First-principles data

| formula | case | functional | remark | result |
|---|---|---|---|---|
| Al$_{2}$O$_{3}$(0001) (α phase, clean surface) | surface Al atom (bonded to 3 O, and to C of the adsorbate; 0.6 Å above the adsorbate-free surface's top heavy atom) beside reacted AlHMe2 (split into CH3Al (on O), H (on Al) and CH3 (on Al)), areal coverage of 0.73 per square nanometer | HSE06 ΔSCF on r²SCAN+rVV10 geometries | its lab check passed, but had no case like this; its calibration, in a metal, may not carry over; other products may be lower | core-level Al 2p3/2 binding energy (from the vacuum level of the adsorbate-free surface, calibrated to one measured line) 77.48 eV |
| bare NiAl(110) | surface Al atom (bonded to 6 Ni and 2 Al, and to F and N of the adsorbate; 0.3 Å above the adsorbate-free surface's top heavy atom) beside reacted NF3 (split into N (on Al and Ni) and 3 × F (on Al)), coverage 1.08 per nm² | PBEsol ΔSCF on r²SCAN+rVV10 geometries | its lab check passed, but had no case like this; its calibration, in a metal, may not carry over; other products may be lower | core-level Al 2p3/2 binding energy (from the Fermi level, calibrated to one measured line) 73.09 eV |